HSE predicts that N on S's site next to Nb on W's site in 2H-WS2 (space group P63/mmc) (2H polytype, at the measured lattice, charge 0, Cs symmetry, local vibrational mode: the 2nd highest of 5) has a harmonic wavenumber ν̃ of 598 1/cm.

transition-state theory on rev-vdW-DF2//r2SCAN+rVV10 gives the etch step (*O)3SiCl + HF(g) + NH3(g) → (*O)2SiClF + *OH + NH3(g) (HF breaking the Si-O back bond, with NH3 as the proton's relay) on α-cristobalite SiO2(101) with 4.9 Cl per nm² (1.63 nm² cell) (remark: r2SCAN+rVV10 missed its lab check on barriers; the products lie above the transition state) a log₁₀ of the surface reaction rate constant k (s⁻¹) from the adsorbed state at 25 °C of 0.6, a log₁₀ of the surface reaction rate constant k (s⁻¹) from the adsorbed state at 250 °C of 5.0 and a log₁₀ of the surface reaction rate constant k (s⁻¹) from the adsorbed state at 600 °C of 7.3.

DD-PBE0 on HSE06 geometries predicts that the sulfur-titanium pair (S_O–Ti_Hf) in baddeleyite-type hafnium oxide (charge -1, spin 1/2, on the O site with 3 Hf at a mean 2.08 Å, about C1 symmetry, nucleus: Ti with 5 O at 1.91 to 2.20 Å and 1 S at 2.31 Å, part of the defect and with the most spin) (remark: transition-metal guests' couplings missed their lab check; the orbital term is left out, and may be large) has a dipolar hyperfine constant T for ⁴⁷Ti (A∥ = a_iso + 2T) of 16.6 MHz.

optB88-vdW//rev-vdW-DF2 gives TiI4 adsorbed on Al-terminated Al3Ti(110) precovered with 3.6 CH3CH(CH2)CH3 per nm² (1.4 nm² cell) (remark: the same calculation in rev-vdW-DF2 missed its lab check on clean surfaces; it may split as it lands) an E_ad (negative = bound) of -1.06 eV.

r²SCAN predicts that an In atom (bonded to 6 O; 3.75 Å from the defect) at interstitial H (charge -1; as H on metal; nearest metals Ga at 1.7 Å, In at 1.9 Å, Ga at 3.1 Å, Ga at 3.2 Å and In at 3.2 Å) in amorphous In-Ga oxide (In:Ga = 1:2) (remark: not checked against measurements; a learned potential made the glass; usually not the lowest form at this charge; includes a lasting rearrangement of the glass; without the cell's charged background, about 0.2 eV higher per unit of positive charge; with the core hole its sign may differ) has an initial-state ΔBE(In 1s) vs. the In mean in the defect-free film of 0.19 eV and an In 1s binding energy shift without final-state effects, relative to the same atom in the absence of the defect of 0.19 eV.

r2SCAN on HSE06 geometries predicts that a silver atom occupying an aluminum lattice site in alpha-alumina (space group R-3c) (charge +1, spin 1/2, about C1 symmetry, nucleus: O with 3 Al at 1.91 to 2.06 Å and 1 Ag at 2.00 Å, 2.0 Å from the atom with the most spin) has an electric quadrupole interaction constant eQV_zz/h of O-17 of -6.58 MHz and a ∫(ρ↑ − ρ↓) dV over the atom's Voronoi cell of 0.031 electrons.

r2SCAN+rVV10 gives the band of the N-C stretch of CH2 bonded to C and N (mixed with the C-C stretch of CH3 bonded to C; the lower in wavenumber of 2 such; one mode per cell) at the reacting site after the step Si-H* + Hf(NEtMe)4 → Si-Hf(NEtMe)3* + HNEtMe on H-terminated Si(100)-(2×1) (one H per dimer atom) (A_cell = 1.2 nm²) (remark: the product may have lower forms) a d_avg of the bonds involved in the stretching mode of 1.456 Å, a k_∥ (Cartesian, interatomic, along the bond) of 18.4 eV/Å² and a fraction of the band's vibrational character from the assigned motion of 37 %.

rev-vdW-DF2 on r2SCAN+rVV10 geometries predicts that the reaction Si-O + H2S → Si-SH + H-O of one molecule with one Si-O bond in porous organosilicate glass (SiCOH) with a CH3:Si ratio of 2:3 (Si27C18O45H54 model) (one representative site, d(Si–O) = 1.62 Å, ∠Si–O–Si = 141°, attacked Si bound to 3 O + 1 C, leaving O to 2 Si) (remark: the same calculation in r2SCAN+rVV10 missed its lab check on reaction energies; the glass is a bond-switching model) has a reaction energy ΔE referenced to the isolated molecule and the bare glass, negative if favorable of 0.71 eV.

rev-vdW-DF2 predicts that the reaction SiH3Cl* → SiH2Cl* + H* on Ni-terminated δ-Ni2Si(100) (axes b < a < c) precovered with 13.4 Si per nm² (1.05 nm² cell) (remark: this method missed its lab check on clean surfaces' barriers; the surface itself rearranges) has a transition-state energy relative to the adsorbed reactant of 0.55 eV, a reverse reaction barrier with respect to separately adsorbed products of 1.87 eV and a transition-state level on the energy profile, with the gas-phase reactant as zero of 0.17 eV.

r2SCAN ΔSCF gives the magnesium-vacancy pair (Mg_Sc–V_O) in C-type scandium oxide (charge +1, on the Sc site with 6 O at 2.08 to 2.16 Å, atom: Sc with 5 O at 1.97 to 2.10 Å, 2.3 Å from the defect) (remark: such values missed their lab check, which had only other elements) a Sc 2p core-level shift relative to the same site in the perfect crystal of 0.17 eV, a ΔE_B(Sc 2p) relative to the perfect-crystal Sc site average of 0.25 eV, a Sc 2p initial-state CLS vs. the equivalent site in defect-free bulk of 0.22 eV and a screening contribution to the Sc 2p binding-energy shift with respect to the corresponding site in the pristine crystal of -0.05 eV.

r2SCAN+rVV10 gives the band of the O-H stretch of OH bonded to Ga and In (one mode per cell) at the reacting site after the step O-H* + O-AlCl2* → (O)2AlCl* + HCl (earlier: AlCl3 monomer binds at O-H and loses Cl as HCl) on a-InGaZnO4 (6.9 OH/nm²) (A_cell = 1.2 nm²) (remark: not checked against measurements; one small patch, and a learned potential made the glass; other bonds also changed, which the equation doesn't show; the product may have lower forms) an integrated IR absorption intensity per cell, polarised along the surface normal of 23 km/mol.

r2SCAN ΔSCF on r2SCAN+rVV10 geometries gives an N atom (in C9H17N2Zr; bonded to 2 C and Zr; accepting an H bond from O; one of 2 alike) of the adsorbed product of the step O-H* + ZrCp(NMe2)3 → O-Zr(C5H5)(NMe2)2* + HNMe2 on Ge(100)-(2×1), with one OH and one H on each dimer, and every OH on the same side of the row (coverage 0.78 per nm²) (remark: its lab check passed, but had no case like this; the product may have lower forms) an E_B(N 1s) (adsorbate-free surface E_vac = 0, calibrated to one experimental line) of 402.33 eV.

r2SCAN+rVV10//rev-vdW-DF2 gives the reaction H2* → 2 H* on Ir(211) precovered with 2.2 (Cp) per nm² (1.82 nm² cell) (remark: the same calculation in rev-vdW-DF2 missed its lab check on clean surfaces' barriers; the saddle is mainly another motion than the bond's breaking; the clean surface's value is doubtful; the clean surface's cell may differ in width) a ΔE_a,app (covered − clean), with gas-phase reference states of -0.03 eV.

RPBE + harmonic transition-state theory on rescaled rev-vdW-DF2 geometries and vibrations gives inward diffusion of O at the Si-terminated (021) face of the C49 phase of TiSi2 (axes a < c < b, the most weakly bound atom of an adsorbed layer of 4.9 O atoms/nm² (4 per cell), with the others left on the surface, from its most stable site up to 2.37 Å deep to that 2.37 to 4.73 Å deep) (remark: not checked against measurements; the real surface would probably be partly covered by its own adatoms) a log₁₀ k (T = 200 °C, k in s⁻¹) of -6.0, a log₁₀ k (T = 300 °C, k in s⁻¹) of -2.8 and a log₁₀ k (T = 400 °C, k in s⁻¹) of -0.4.

GGA-PBEsol predicts that an isolated Pb adatom on the bare GaN(10-10) surface (remark: the same calculation in r2SCAN+rVV10 missed its lab check on metal adatoms) has an adatom adsorption energy E_ads (gas-phase atom as zero, negative if bound) of -2.651 eV.

DD-r2SCAN predicts that N on C's site next to interstitial N in 4H-SiC (space group P63mc) (on the quasi-cubic site of C, net spin 0 μB at charge +2 and 1 μB at charge +1) (remark: the pair isn't bound at some charges; such values missed their lab check) has a ΔE_rel at q = +2, initial geometry q = +1 of 0.47 eV, a Huang–Rhys factor S for relaxation in charge state +2 from the geometry of charge state +1 of 6.2, an effective harmonic phonon energy of the q = +2 potential energy curve in the +2/+1 configuration coordinate diagram of 70 meV, a ΔE_rel at q = +1, initial geometry q = +2 of 0.51 eV, a Huang–Rhys factor S for relaxation in charge state +1 from the geometry of charge state +2 of 6.3 and an effective harmonic phonon energy of the q = +1 potential energy curve in the +2/+1 configuration coordinate diagram of 75 meV.

LAK on r2SCAN geometries gives an O atom (bonded to 2 In and 1 Ga; 2.91 Å from the defect) at interstitial H (charge -1; as H on metal; nearest metals In at 1.8 Å, In at 2.0 Å, Ga at 2.8 Å, Ga at 2.8 Å and In at 3.2 Å) in amorphous oxide of In and Ga in the atomic ratio 1:5 (remark: such values missed their lab check; a learned potential made the glass; usually not the lowest form at this charge; includes a lasting rearrangement of the glass) a C_Q(¹⁷O) of 4.99 MHz.

HSE gives a magnesium atom occupying a boron lattice site in h-boron nitride (space group P63/mmc) (at the measured lattice, charge +1, spin 1, about C3v symmetry, nucleus: B with 3 N at 1.43 to 1.45 Å, 1.43 Å from the atom with the most spin, mean of 6 alike) a ¹¹B quadrupolar coupling constant C_Q of 3.71 MHz, an electric field gradient asymmetry parameter of 0.11, a ∫(ρ↑ − ρ↓) dV over the atom's Voronoi cell of 0.006 electrons and a s-orbital spin population in the atom's PAW sphere of -0.002 electrons.

transition-state theory with Eckart tunneling on CCSD(T)//ωB97X-D3(BJ) gives the gas-phase ligand exchange PtH2(CH3)Cp + SiH4 → PtH3Cp + SiH3CH3 (remark: not checked against measurements; part of the path wasn't followed, so the barrier may be higher; a far lower saddle may exist; its basis overbinds saddles with such heavy atoms, so the barrier is probably too low) a log10 rate constant (cm3 molecule-1 s-1, 100 °C, high-P limit) of -39.1, a log10 rate constant (cm3 molecule-1 s-1, 200 °C, high-P limit) of -33.8, a log10 rate constant (cm3 molecule-1 s-1, 300 °C, high-P limit) of -30.2 and a log10 rate constant (cm3 molecule-1 s-1, 400 °C, high-P limit) of -27.7.

ωB97X-D3(BJ) predicts that the gas-phase abstraction Pt(MeCp)(CH3)3 + Br → Pt(cyclo[C(CH2)CHCHCHCH])(CH3)3 + HBr has a first reactant's reacting C–H bond length of 1.10 Å, a first-reactant Mayer bond order for the C–H bond that undergoes reaction of 0.95, a Pt Hirshfeld charge (first reactant) of 0.49 e and a q_Hirshfeld(C) at the reaction site in the first reactant of -0.11 e.

RPBE on rescaled rev-vdW-DF2 geometries predicts that N_Sc in ScSi(010) (Sc-terminated, top-plane site) (axis convention c < a < b, N does not stay on the substitutional site) (remark: the same calculation in rev-vdW-DF2 missed its lab check on pure metals; metastable, as the impurity lies lower away from the site; reference state: run without spin, though it may be magnetic; reference state: metastable, as the impurity lies lower away from the site) has an energy change on moving the impurity to this site from an equivalent site 4.8 Å below the surface of -1.36 eV.

HSE06+D3(BJ) gives a dangling bond on oxygen bridging two hafnium atoms, with hydrogen introduced, near the interface of an amorphous HfO2 film on a single layer of WS2 (d_int = 1.5 Å (in a-HfO2, from interface #2)) (remark: one site in one model; a lower structure may be missing; not checked against measurements) a binding energy of H relative to a free H atom (positive if bound), charge state 0 before and after binding of 5.10 eV, an energy released on binding a free H atom, Fermi level at the valence band maximum of monolayer WS2 of 4.95 eV, a binding energy (positive if bound) relative to a free H atom, Fermi level at mid-gap of monolayer WS2 of 4.13 eV and an E_b (>0 bound, free H atom reference) with E_F at the CBM of ML WS2 of 3.09 eV.

GGA-PBEsol gives the band of the bend of NH bonded to two Si (the 2nd highest in wavenumber of 4 such; one mode per cell) at the reacting site after the step N-H* + SiCl4 → N-SiCl3* + HCl on β-Si3N4(0001) with NH2 and NH coverages of 6.0 and 6.0 nm⁻² (A_cell = 1.5 nm²) (remark: such values missed their lab check in r2SCAN+rVV10; the product may have lower forms) a band position (harmonic approximation) of 1203 1/cm.

GGA-PBEsol predicts that a kink in the step along [1-11] on the (110) surface of RuAl (space group Pm-3m) (unreconstructed, from the vicinal (6 5 -2) surface with kinks 8.6 Å apart and terraces 8.0 Å wide, the sort of kink that has 0.5 more Al atoms than the crystal and its terraces would have, mean over the Al atoms with 10 neighbours within 3.09 Å) has an outward displacement from the bulk position normal to the vicinal surface of -0.02 Å and an average change from bulk in the lengths of bonds to neighboring atoms of -0.6 %.

r2SCAN on r2SCAN+rVV10 geometries predicts that an N atom (in C4H12NSi; bonded to 2 C and Si) of the adsorbed product of the step N-H* + SiH2(NEt2)2 → N-SiH2(NEt2)* + HNEt2 on TiN(111) with a complete NH monolayer at the would-be N positions (θ = 1.08 nm⁻²) (remark: an idealized termination; the product may have lower forms) has a ground-state Bader charge of N of -1.53 e.

r²SCAN predicts that an added nitrogen atom in amorphous Ta50Si20N30 (average over simulation cells, zero-point energy not included) (remark: not checked against measurements; exchange with the host's own atoms wasn't searched, and may be easier; for H in metallic glasses such barriers are mostly above the measured ones; a learned potential made the glass) has a permeation activation energy (per atom, referenced to gas-phase N2) of 0.81 eV.

ωB97M-V/SMD//B3LYP-D4 gives the second transition state in the aqueous cleavage of the Si-O bond of Si(OSiH3)(OH)2-OH (a cluster model of SiO2) by HF2⁻ with NH4⁺ (3 further explicit waters, etchant at 1 mol/L, its parts already together, associative path; at this point: H transfer) (remark: the vibrations don't confirm a saddle) a Wiberg bond order between the central Si and the leaving O of 0.69, a central Si atomic charge (IAO) of 1.91 e and an IAO partial charge of the leaving oxygen atom of -0.88 e.

RPBE predicts that the Ru_Cu substitutional defect at the Σ5(310)[001] STGB in fcc Cu (GB doped with 1 Ru per 0.20 nm², tension along z (GB normal) at 0 K, ε_xx = ε_yy = 0, 40-site bicrystal, min. width 3.6 Å, inter-GB distance 12 Å, ε_zz referred to the undoped bicrystal length, σ_zz > 0 for tension) (remark: not fully relaxed) has a tensile stress at 18% strain of 9.4 GPa and a tensile stress at 21% strain of 8.8 GPa.

ωB97X-D3(BJ) predicts that the encounter complex in the gas-phase protolytic reaction of Hf(CH3O)3(NH2) with NH3 yielding Hf(CH3O)2(NH2)2 and CH3OH (S = 0) has a Hf-O bond length (bond that breaks during the reaction) of 1.99 Å, a bond order (Mayer) of the Hf–O bond broken on going from reactants to products of 0.93, a H-N bond length (bond that breaks during the reaction) of 1.02 Å, a bond order (Mayer) of the H–N bond broken on going from reactants to products of 0.97, a Hf–N separation for the bond created by the reaction of 2.42 Å and a hafnium-nitrogen bond order from Mayer analysis for the bond that the reaction forms of 0.31.

r2SCAN+rVV10 predicts that the reaction H2O → OH* + H* (dissociative adsorption) on bare Al(111) (1.10 nm² cell) has a zero-point vibrational energy (ZPVE) correction to the barrier height, measured from the adsorbed state of -0.20 eV, a ZPE contribution to the saddle-point energy relative to the separated reactants of -0.13 eV, a zero-point vibrational energy (ZPVE) correction to the adsorption energy of the reactant before it reacts of 0.07 eV and a change in zero-point energy from the separated reactants to the product of -0.09 eV.

r2SCAN on r2SCAN+rVV10 geometries predicts that the reaction Te-O + HF → Te-F + H-O of one molecule with one Te-O bond in TeO2 in non-crystalline form (local geometry of one site selected for a low transition state: Te–O 1.89 Å, Te–O–Te 107°, 4 O nearest neighbours at the attacked Te, 2 Te at the leaving O) (remark: the same calculation in r2SCAN+rVV10 missed its lab check on reaction energies; a learned potential made the glass) has a reaction energy ΔE referenced to the isolated molecule and the bare glass, negative if favorable of -0.35 eV.

optB88-vdW on rev-vdW-DF2 geometries predicts that an ordered monolayer of the thiol C4H10S (R-SH → RS* + H*, R = butyl, H* on a surface anion) on clean MgO(100) (remark: not checked against measurements; a small difference, which magnifies errors; at one density or more, protons moved, so the layer isn't quite the equation's product) has a grafting energy per additional molecule between grafting densities of 3.25 and 3.79 nm⁻² (negative = favourable) of -0.6 eV and a grafting energy per additional molecule between grafting densities of 3.79 and 4.55 nm⁻² (negative = favourable) of -1.3 eV.